formula, symmetry, system, method, remark, result, expt.
In₂Pd₄YCa, "P6̄m2, No. 187", "W_Ca, site fraction 1/4", SOGGA, -, density of states within about 0.4 eV of the Fermi energy 0.560 states/eV per atom, -
AlV₂C MAX phase, "P6₃/mmc, No. 194", "Bi_V, site fraction 1/16", hybrid DFT (HSE06), -, energy of substitution 6.92 eV, -
Al₂IrO₆, "P4₂/mnm, No. 136", "Hg_Al, site fraction 1/8", hybrid DFT (HSE06), -, density of states within about 0.4 eV of the Fermi energy 0.199 states/eV per atom, -
O3-NiO₂, -, -, TASK, -, computed energy band gap 1.40 eV, -
Sn₂Al₃FeY₃, "P6̄2m, No. 189", -, mBEEF, -, density of states within about 0.2 eV of the Fermi energy 0.334 states/eV per atom, -
Cd₄KRbCs₂P₄, "C2/m, No. 12", -, PET-OMat-S (machine-learned potential), -, transverse acoustic velocity vT in polycrystalline form 2.047 km s⁻¹; elastic Debye temperature θD 212.8 K, -
AlZnBaSi₂, "I4̄m2, No. 119", -, MACE-MPA-0 (machine-learned potential), doubtful: it relaxed to a cell whose proportions differ from the given one's by over 8%; without LO-TO splitting, highest Γ-point phonon frequency 288 cm-1, -
NiSe, "R3̄m, No. 166", -, MGGAC, -, density of states within about 0.4 eV of the Fermi energy 0.762 states/eV per atom, -
PtSrTeO₆(112̄0) surface, "P312, No. 149", 5.2 Å thick layer, TM, -, conduction band minimum below the vacuum level 5.81 eV, -
Al₂MoTi₃(101̄0) surface, "P3̄m1, No. 164", 3.9 Å thick layer, DFT (r2SCAN), -, ⟨dNN⟩ 2.647 Å; extent of the slab's atomic coordinates along the surface normal 2.488 Å; closest atom–atom distance 2.623 Å, -
NbTi₂Zr₂N₅, "R3m, No. 160", -, MGGAC, -, density of states within about 0.4 eV of the Fermi energy 0.389 states/eV per atom, -
In₄PAs₃(101̄0) surface, "R3̄m, No. 166", 3.4 Å thick layer, DFT (r2SCAN), -, computed energy band gap 0.00 eV, -
Sr₆Te₂SeI₆, "C2/m, No. 12", -, PBEsol+D3(BJ), doubtful: it includes the strain energy of another functional's geometry, ΔE_mix vs. R3̄m Sr₂TeI₂ and R3̄m Sr₂SeI₂ 4.810 meV atom⁻¹, -
GaS(001) surface, "Pnnm, No. 58", 10.9 Å thick layer, mTASK, -, E_vac − E_VBM 5.55 eV, GaS (P63/mmc): ionisation energy = 6.5 eV
Co₂IrCr, "Cmcm, No. 63", -, DFT (PBEsol), -, density of states within about 0.4 eV of the Fermi energy 1.066 states/eV per atom; spin polarisation in the vicinity of the Fermi level 0.01 %; largest on-site spin moment 0.406 μB, -
InCu₂Ca₅, "Fmmm, No. 69", "In_Ca⁰ (14-fold site), periodic cell with 32 atoms", DFT (r2SCAN), -, density of states within about 0.4 eV of the Fermi energy 0.638 states/eV per atom, -